monoclinic lithium metavanadate (LiVO3) [C2/c, monoclinic] by PBE+U => formation enthalpy -2.42 eV atom⁻¹
monoclinic AlAgTe2O8 [P2/c, monoclinic] by PBEsol => formation enthalpy -1.29 eV atom⁻¹